DFT results

DFT-r2SCAN predicts that an O vacancy holding one H in amorphous InGaZnO4 of low density (5.24 g/cm³) (charge 0, with H bonded to Ga at 1.64 Å, Zn at 1.95 Å, and 2.58 Å from the nearest O) (remark: a learned potential made the glass) has a Q$_B$(H) of -0.47 e.
HSE06 on r2SCAN+rVV10 geometries gives Al-doped polar orthorhombic ZrO$_2$ (Pca2₁) with Al on 6.25% of cation sites and charge-compensating vacancies on 1.56% of O sites ((111) layer biaxially strained by +2%, one Zr$_{30}$Al$_2$O$_{63}$ quasirandom cell, no configurational averaging) (remark: not checked against measurements; the polar phase is strongly distorted) a calculated E$_{gap}$ (counting any defect levels) of 5.08 eV.
r2SCAN-D4//ωB97X-D3(BJ) gives the gas-phase ion-pair dissociation e⁻ + IrBr$_2$ → IrBr⁺ + Br⁻ + e⁻ (remark: not checked against measurements) a thermochemical reaction threshold ΔE(0 K) of 9.13 eV.
PBEsol on HSE06 geometries predicts that interstitial W in monoclinic HfO$_2$ (charge +1, spin 1/2, about C1 symmetry, nucleus: W with 6 O at 2.09 to 2.21 Å and 4 Hf at 2.59 to 2.84 Å, part of the defect and with the most spin) has a net unpaired spin inside the atomic Voronoi polyhedron of 0.634 electrons.
B2GP-PLYP-D3(BJ)//ωB97X-D3(BJ) gives the reaction MnBr(CO)$_5$(g) + e⁻ → MnBr(CO)$_4$(g) + CO⁺(g) + 2e⁻ (remark: not checked against measurements) a thermochemical reaction threshold ΔE(0 K) of 15.42 eV.
r2SCAN+rVV10 predicts that an isolated Ti adatom on Cu(111) under 1.5% biaxial tensile strain has a closest Cu separation at the diffusion saddle point (lowest-barrier hop) of 2.42 Å, an adatom z coordinate at the saddle point of the easiest hop, with the clean surface's topmost atom at z = 0 of 1.91 Å, a QTAIM (Bader) charge at the saddle point of the lowest-barrier hop of 0.96 e and a magnitude of the Hirshfeld atomic spin population N↑ − N↓ of the adatom at the easiest hop's saddle point of 1.90 μ_B.
DFT (LDA) predicts that polar orthorhombic (Pca21) Hf$_{0.5}$Zr$_{0.5}$O$_2$ with Ge on 6.25% of the cation sites (ε$_{biax}$ = -1%, (001) film, one Hf$_{15}$Zr$_{15}$Ge$_2$O$_{64}$ SQS, monodomain, axes: 1 long, 3 along P (P = 0 in fluorite)) (remark: not checked against measurements) has a piezoelectric coefficient e$_{33}$ of -1.52 C/m², a piezoelectric coefficient e$_{31}$ of -1.43 C/m², a piezoelectric coefficient e$_{32}$ of -1.74 C/m², a piezoelectric coefficient e$_{15}$ of -0.18 C/m² and a piezoelectric coefficient e$_{24}$ of 0.88 C/m².
rev-vdW-DF2 predicts that H transfer from adsorbed CH$_2$NH$_2$ to the Mo/Si-terminated tetragonal MoSi$_2$(110) surface to give CHNH$_2$* and H* (remark: not checked against measurements) has a Δ$_r$E for separately adsorbed species of 0.19 eV.
r2SCAN with semicore states gives an O atom (bonded to 1 In, 1 Ga and 1 Zn at 1.87 to 2.15 Å) in amorphous In-Ga-Zn-O (In:Ga:Zn = 2:2:1) (defect-free quenched configuration #8) (remark: such values missed their lab check; a learned potential made the glass) a ¹⁷O quadrupolar coupling constant C_Q of 4.97 MHz.
harmonic transition-state theory on rev-vdW-DF2 gives O–P bond scission of PO* to O* + P* over Co(0001) (remark: this method missed its lab check on barriers) a log10(k$_1$/s⁻¹), forward step, T = 200 °C of 6.5, a log10(k$_1$/s⁻¹), forward step, T = 300 °C of 7.5, a log10(k$_1$/s⁻¹), forward step, T = 400 °C of 8.3 and a log10 of the reverse rate coefficient in s⁻¹ per surface site at 300 °C, for unit coverages of the reacting species of 5.2.
rev-vdW-DF2//r2SCAN+rVV10 predicts that atomic F adsorbed on fluorinated α-Al2O3(0001), with 5.1 terminal F and 5.1 bridging F per nm² (at an adsorbate coverage of 0.73 per square nanometre) (remark: not checked against measurements; a bond of the surface opens) has an adsorbate binding energy E$_b$ (more negative = stronger binding) of -1.65 eV and an adsorption energy with respect to 1/2 F$_2$(g) of -0.47 eV.
harmonic transition-state theory on r2SCAN+rVV10//rev-vdW-DF2 gives H$_2$O* → OH* + H* on the Si-terminated NbSi$_2$(10$\bar{1}$2) surface (remark: the same calculation in rev-vdW-DF2 missed its lab check on barriers; a lower path, on which other bonds change too, may exist) a log10(k$_1$/s⁻¹), forward step, T = 200 °C of 6.9, a log10(k$_1$/s⁻¹), forward step, T = 300 °C of 7.7, a log10(k$_1$/s⁻¹), forward step, T = 400 °C of 8.3, a log10 of the reverse rate coefficient in s⁻¹ per surface site at 300 °C, for unit coverages of the reacting species of -3.6 and a log₁₀ of the surface reaction probability per collision from the gas phase at 300 °C of -2.8.